| formula | functional | remark | φ_Bn [eV] | φ_Bp [eV] |
|---|---|---|---|---|
| Ti5Si3/GaAs(110) metal-semiconductor junction | r2SCAN with HSE06 band edges | this method failed a lab check: a barrier's change between two contacts on one III–V crystal; this method failed a lab check: a barrier's change between two nitrides or other such compounds on Si or Ge | 0.384 | 0.841 |